| Compound | Space group | Case | Theory | Remark | Result |
|---|---|---|---|---|---|
| ordered W0.5Mo0.5N | Imm2 | under uniaxial strain of +2% in the [100] direction | TPSS | - | density of states within about 0.2 eV of the Fermi energy 0.532 states/eV per atom; mean Fermi speed 5.747 10⁵ m/s |
| ZrNb2CN2 | I4/mmm | +3% biaxial strain in the (110) plane, other dimensions held | DFT (PBE) | - | density of states within about 0.2 eV of the Fermi energy 0.418 states/eV per atom |
| NbVN2 | P-6m2 | - | WC | - | density of states within about 0.2 eV of the Fermi energy 0.169 states/eV per atom; mean Fermi speed 2.406 10⁵ m/s |
| copper manganese tin sulfide | I-42m | keeping the Cu2MnSnSe4 lattice | optB86b-vdW | doubtful | density of states within about 0.2 eV of the Fermi energy 0.117 states/eV per atom; spin polarization around the Fermi energy 20.92 % |